Formula & Case & Theory & Ni-C distance (breaking bond) [Å] & Ni-C Mayer bond order (breaking bond) & H-P distance (breaking bond) [Å] & H-P Mayer bond order (breaking bond) & Ni-P distance (forming bond) [Å] & Ni-P Mayer bond order (forming bond) \\
\hline
transition state of the gas-phase protolysis Ni(CH2CHCH2)Cp + PH3 → Ni(PH2)Cp + CH3CHCH2 & reaction path with 2S+1 = 1 & ωB97X-D3(BJ) & 2.05 & 0.84 & 1.70 & 0.49 & 2.12 & 0.93 \\